Calculated properties

According to ωB97X-D3(BJ), the gas-phase abstraction Rh(EtCp)(CO)2 + H → Rh(cyclo[C(CH2CH2)CHCHCHCH])(CO)2 + H2 has an activation entropy at 298 K and 1 bar (from separated reactants, doublet path) of -92.7 J/(mol K) and a zero-point contribution to the activation enthalpy (from separated reactants, doublet path) of -7.1 kJ/mol.
At the ωB97X-D3(BJ) level, the vapor-phase ligand metathesis of AlH(CH3)2 with BBr3 giving AlH(CH3)Br and BBr2CH3 shows an activation entropy at 298 K and 1 bar (from separated reactants, singlet path) of -180.3 J/(mol K) and a zero-point contribution to the activation enthalpy (from separated reactants, singlet path) of 6.0 kJ/mol.
At the ωB97X-D3(BJ) level, the isolated-molecule (gas-phase) reaction Mo(N(CH3)2)4 + N2H4 → Mo(N(CH3)2)3(NH2NH) + HN(CH3)2 shows an activation entropy at 298 K and 1 bar (from separated reactants, singlet path) of -182.6 J/(mol K) and a zero-point contribution to the activation enthalpy (from separated reactants, singlet path) of -0.3 kJ/mol.
At the ωB97X-D3(BJ) level, the gas-phase protolysis SiH3N(CH3)2 + (CH3)2NNH2 → SiH3NHN(CH3)2 + HN(CH3)2 shows an activation entropy at 298 K and 1 bar (from separated reactants, singlet path) of -193.5 J/(mol K) and a zero-point contribution to the activation enthalpy (from separated reactants, singlet path) of -3.5 kJ/mol.